First-principles data

We ran hybrid DFT (HSE06) on a (11-20)-oriented surface of Ca4CoO6 (space group R-3c) (top layer 2 Ca, then 2 O, from the bulk band edges) and found that its electron affinity (EA) is 2.03 eV.

When a (110)-oriented surface of Cu2HgSSe3Si (space group Cm) (top layer half a layer of Hg, then Se, from the bulk band edges) is calculated with hybrid DFT (HSE06), the electron affinity (EA) is 4.15 eV.

We ran DFT (r2SCAN) on the (100) surface of Cu5Sc5O13 (space group P1) (ending in Cu over O, from the bulk band edges) and found that its electron affinity (EA) is 4.88 eV.

We ran hybrid DFT (HSE06) on the (10-11) surface of Ba3GdInS6 (space group R-3c) (ending in half a plane of In over S, from the bulk band edges) and found that its electron affinity (EA) is 2.76 eV.

We ran hybrid DFT (HSE06) on the (011) surface of CuAlTeSe (space group I212121) (ending in Cu over Se, from the bulk band edges) and found that its electron affinity (EA) is 3.75 eV.

When a (112)-oriented surface of tristrontium silicate (space group I4/mcm) (top layer half a layer of Sr, then O, from the bulk band edges) is calculated with DFT (r2SCAN), the electron affinity (EA) is -2.01 eV.

We ran hybrid DFT (HSE06) on the (001) surface of SrMgO2 (space group Pnma) (ending in O over SrMg, from the bulk band edges) and found that its electron affinity (EA) is 1.64 eV.

We ran r2SCAN+rVV10 on the (10-14) surface of TlYTe2 (space group R-3m) (ending in Te over TlY, from the bulk band edges) and found that its electron affinity (EA) is 3.27 eV.